We ran r²SCAN+rVV10 on Sr/Ge co-substituted wurtzite AlN with cation-site fractions of 8.33% Sr and 8.33% Ge (unstressed single-domain crystal, disorder represented by a single Al40Sr4Ge4N48 quasirandom cell) (remark: this method missed its lab check) and found that its piezoelectric charge constant d33 is 5.4 pm/V, its piezoelectric charge constant d31 is -2.2 pm/V, its piezoelectric charge constant d15 is -4.2 pm/V and its thin-film piezoelectric coefficient d33,f along c, substrate-clamped is 3.98 pm/V.